Computed values

Q: What does r2SCAN+U give for tetragonal CuBeO2 in P42/mmc (temperature: 300) (remark: without scattering by spins)?
A: The lattice thermal conductivity along the most conductive direction at 300 K (BTE, r2SCAN+U) is 84.14 W/(m·K), the average κL at 300 K without isotope scattering (r2SCAN+U, phonon BTE) is 74.43 W/(m·K), the κph,a (300 K, r2SCAN+U BTE) is 84.14 W/(m·K), the b-axis lattice thermal conductivity κl at T = 300 K from Boltzmann transport theory at the r²SCAN+U level is 84.14 W/(m·K) and the lattice thermal conductivity along the c axis at 300 K (BTE, r2SCAN+U) is 44.37 W/(m·K).

As measured, ZnTe (F-43m) has a surface energy of 0.56 J/m² ((110) face, fracture energy, fracture experiments).
Q: What does r2SCAN+rVV10 give for the (10-13) surface of ZnTe in P6422?
A: The surface energy per unit area is 0.47 J/m2.

Task: estimate the r2SCAN+rVV10 with independent particles and HSE06's gap, at long wavelengths result for tetragonal HgCdTe2 in P-4m2.
Answer: zero-frequency birefringence at the independent-particle level 0.015 and static refractive index in the independent-particle approximation 3.10

Q: What does r2SCAN+rVV10 give for orthorhombic Cs2NiTe2 in Pnnm?
A: The formation enthalpy is -0.80 eV per atom.

Q: What does r2SCAN give for cubic NbW3 in Fm-3m?
A: The square root of the Fermi-surface average of v_F² is 8.61 10⁵ m/s.

Task: estimate the r2SCAN result for the cubic HfPtZn2(331) surface in Fm-3m (remark: perhaps lowered by a distortion).
Answer: surface energy per unit area 1.34 J/m2

Task: estimate the r2SCAN result for rhombohedral LiCo3Ni4Si14 in R3.
Answer: net spin moment 0.00 Bohr magnetons per atom

Task: estimate the G₀W₀@r2SCAN result for trigonal Ge3SbTe2 in P-3m1.
Answer: excited-electron lifetime at 2 eV from one-shot GW 13.1 fs, hot-electron inelastic mean free path at 2 eV calculated with G0W0 17.6 nm, hot-electron inelastic mean free path at 5 eV calculated with G0W0 2.8 nm, τh at 2 eV (G₀W₀) 9.5 fs and hole λ_inel (2 eV, G₀W₀) 8.9 nm